We ran rSCAN on PbAl₂ZrO₆ (space group No. 121) and found that its volume is 10.3 Å³/atom. When AlB₇N₄P₄ (space group No. 25) is calculated with PET-MAD-S 1.6+D3(BJ) (machine-learned potential), the formation energy is -0.49 eV/atom. We ran SCAN on AgCuAl (space group No. 44) (at 1.5 GPa) and found that its mean density of states in a window of roughly ±0.2 eV centred on EF is 0.213 states/eV per atom and its average electron speed at the Fermi level is 11.44 10⁵ m/s. We ran rev-vdW-DF2 on NbPt₂Se₆ (space group No. 164) ([11̄00], [0001] shear strain component = +1.8%) and found that its mean density of states in a window of roughly ±0.2 eV centred on EF is 0.373 states/eV per atom, its strain energy is 0.470 meV per atom and its shearing stress is 0.385 GPa. We ran PBEsol on In4GaP3As2 (space group R3m) and found that its volume is 25.4 Å³/atom. When ordered K₀.₅Rb₀.₅H (space group No. 123) is calculated with PET-OMat-S (machine-learned potential), the bulk modulus K is 14 GPa. We ran PBEsol on RuRhGa₂ (space group No. 225) and found that its mean density of states in a window of roughly ±0.2 eV centred on EF is 0.283 states/eV per atom, its average electron speed at the Fermi level is 7.723 10⁵ m/s, its arithmetic mean of the Voigt and Reuss shear moduli is 105.8 GPa, its E_VRH is 274.1 GPa, its elastic constant C11 is 362.9 GPa and its elastic constant C12 is 152.8 GPa. We ran PBEsol on Na₂Cu₂MoO₆ (space group No. 5) and found that its formation energy is -1.38 eV/atom.